DFT results

According to r²SCAN+rVV10, a gain peak (mostly the symmetric C-H stretch of CH3 bonded to N) in the infrared difference spectrum (after less before, reacting groups only, field normal to the surface, 20 cm-1 line width) of the step Hf-O-H* + Zr(NMe2)4 → Hf-O-Zr(NMe2)3* + HNMe2 (earlier: HfCl4 binds at O-H and loses Cl as HCl, then H2O replaces the grafted group's Cl with OH, releasing HCl (three times)) on α-cristobalite SiO2(101) with 4.9 single silanols per nm² (1.6 nm² cell) (remark: such values missed their lab check in r2SCAN+rVV10; the product may have lower forms) has a harmonic wavenumber of 2937 cm-1.